Calculated properties

| Crystal | Symmetry | Method | Elastic Debye temperature θD [K] |
|---|---|---|---|
| Zn₃P₂O₈ | P1̄, No. 2 | HSE06 | 449.3 |
| FrK₂NbO₄ | I4̄2m, No. 121 | PBEsol | 184.5 |
| Cd₃Mg₃S₂Te₄ | P3m1, No. 156 | PBEsol | 184.2 |
| GaBAs2 | P-4m2 | optB88-vdW | 430.8 |